Calculated properties

r2SCAN predicts that Cs2CuNbTe4 in Fddd has a bulk elastic modulus of 14 GPa. r2SCAN+U+rVV10 gives a (10-14)-oriented surface of TlFe(CO3)(SeO3) in R3 a surface energy σ of 0.49 J m-2.